crystal & symmetry & method & p-type Seebeck coefficient S (p = 10²¹ cm⁻³, T = 600 K, τ⁻¹ ∝ DOS) [uV/K] \\
\hline
Cd4ZnS5 & R3m, #160 & Boltzmann transport with scattering in proportion to the density of states (r²SCAN's bands fitted to HSE06's, with spin-orbit coupling) & 71 \\